Simulation summary

Calculations on MgPo in F-43m with LDA yield a bulk elastic modulus of 33 GPa.

Calculations on MgInAlTe4 in I-4 with PBE0 yield a computed direct gap E_g,dir of 3.033 eV.

With PBEsol, we obtain for Mg3Zn3S4Te2 in P3m1, no. 156 an E_f of -0.81 eV atom⁻¹.

With AM05, we obtain for Ru6PtPd in Fm-3m, no. 225 (fixed Fe6PtPd cell) a computed energy band gap of 0.00 eV.

With MS0, we obtain for Al3NiRh in P3m1 a density of states within about 0.2 eV of the Fermi energy of 0.393 states/eV per atom.

With rSCAN, we obtain for C10H7N3 in P-1, no. 2 (under biaxial strain of +1.2% in the (010) plane) a computed energy band gap of 2.42 eV.

Calculations on Zn3Hg2STe4 in R3m (on the lattice of Cd3Hg2STe4) with HISS yield a computed direct gap E_g,dir of 0.672 eV.

Calculations on Ta2ReS4Se2 in P3m1, no. 156 with LDA yield a density of states within about 0.2 eV of the Fermi energy of 0.767 states/eV per atom, a largest local magnetic moment (spin contribution) of 0.000 μB and a spin polarization around the Fermi energy of 5.97 %.